At the DD-PBE0 on HSE06 geometries level, interstitial N in alpha-quartz SiO2 [P3221] (charge 0, spin 1/2, about C1 symmetry, nucleus: Si with 3 O at 1.60 to 1.61 Å and 1 N at 1.74 Å, 2.41 Å from the atom with the most spin) shows a Voronoi spin population of the atom of 0.009 electrons. According to HSE, the point defect $\mathrm{N_{i}}$ in 3C-SiC [F$\bar{4}$3m, #216] (3C polytype, charge 0, spin 1/2, about C2v symmetry, nucleus: Si with 4 C at 1.88 to 1.89 Å, 3.1 Å from the atom with the most spin, mean of 2 alike) has a Voronoi spin population of the atom of 0.001 electrons and a local s-channel spin population (PAW-sphere projection) of 0.001 electrons. According to DD-PBE0 on HSE06 geometries, $\mathrm{Zn_{Si}}$-$\mathrm{H_{i}}$ in Si-I (charge 0, spin 1/2, about C1 symmetry, nucleus: Si with 3 Si at 2.32 to 2.35 Å and 1 Zn at 2.39 Å, with the most spin) (remark: probably depends on the cell's size) has a Voronoi spin population of the atom of 0.141 electrons. At the DD-PBE0 on HSE06 geometries level, the point defect $\mathrm{Cu_{Si}}$ in orthorhombic Si$_{2}$N$_{2}$O [Cmc2$_{1}$, #36] (charge 0, spin 3/2, about C1 symmetry, nucleus: Cu with 1 O at 1.81 Å and 3 N at 1.87 to 1.89 Å, part of the defect and with the most spin) shows a Voronoi spin population of the atom of 0.972 electrons. According to DD-PBE0 on HSE06 geometries, $\mathrm{O_{N}}$-$\mathrm{P_{Si}}$ in beta-Si$_{3}$N$_{4}$ [P6$_{3}$/m, #176] (charge +1, spin 1/2, on the N site with 3 Si at a mean 1.73 Å, about Cs symmetry, nucleus: Si with 4 N at 1.72 to 1.78 Å, 3.07 Å from the atom with the most spin, mean of 2 alike) (remark: this charge is never the stable one) has a Voronoi spin population of the atom of 0.008 electrons. At the r2SCAN on HSE06 geometries level, the point defect $\mathrm{Ta_{Hf}}$ in m-HfO$_{2}$ (charge 0, spin 1/2, about C1 symmetry, nucleus: O with 1 Ta at 2.15 Å and 3 Hf at 2.15 to 2.24 Å, 2.15 Å from the atom with the most spin) shows a Voronoi spin population of the atom of 0.038 electrons. At the DD-PBE0 on HSE06 geometries level, $\mathrm{V_{Ga}}$-$\mathrm{H_{i}}$ in zinc-blende GaAs [F$\bar{4}$3m, #216] (charge 0, spin 1, about Cs symmetry, nucleus: Ga with 4 As at 2.44 to 2.47 Å, 2.44 Å from the atom with the most spin, mean of 2 alike) (remark: the ground state is unsure) shows a Voronoi spin population of the atom of 0.011 electrons. According to DD-PBE0 on HSE06 geometries, the point defect $\mathrm{Cu_{Ti}}$ in tetragonal TiSrO$_{3}$ (charge -1, spin 1, about C1 symmetry, nucleus: Cu with 6 O at 1.97 to 2.00 Å, part of the defect and with the most spin) (remark: some of the distortion may be the host's own) has a Voronoi spin population of the atom of 1.048 electrons.